First-principles data

formula, system, method, remark, isotropic ²⁷Al HFCC [MHz], ²⁷Al anisotropic hyperfine constant b (A∥ = a + 2b) [MHz]
sapphire (Al2O3), "nearest-neighbor Si(Al)–Ca(Al) pair, charge +1, spin 1/2, about C1 symmetry, nucleus: Al with 6 O at 1.80 to 2.18 Å, 2.18 Å from the atom with the most spin", HSE06, the isotropic part lacks core polarization, -23.5, 0.47
AlN, "nearest-neighbor N(i)–Sc(Al) pair, charge +2, spin 1/2, about Cs symmetry, nucleus: Al with 4 N at 1.86 to 1.92 Å, 3.37 Å from the atom with the most spin, mean of 2 alike", r²SCAN on HSE06 geometries, the isotropic part lacks core polarization, 2.77, 0.36